[DFT-PBEsol] Li2Sr6SbAsO12 (R-3), biaxial ε∥ = +0.8%, (11-20) plane: strain energy per atom = 1.001 meV per atom, avg. in-plane stress (+ = tension) = 1.505 GPa
[DFT-PBEsol] bismuth iron sulfide (BiFeS3) (R3m): near-Fermi-level density of states (DOS, window half-width ≈ 0.2 eV) = 0.725 states/eV per atom, spin polarisation in the vicinity of the Fermi level = -55.03 %, largest atomic spin magnetic moment = 2.266 Bohr magnetons
[rVV10] MoWTe4 (C2/m), -1.5% uniaxial strain along [010] (remark: doubtful): hole eff. mass (directional harmonic avg.) = 0.638 m0
[r2SCAN+rVV10] cadmium manganese telluride (Cd3MnTe4) (Pmm2), biaxial ε∥ = +4.5%, (001) plane: hole eff. mass (directional harmonic avg.) = 0.290 m0, largest atomic spin magnetic moment = 4.427 Bohr magnetons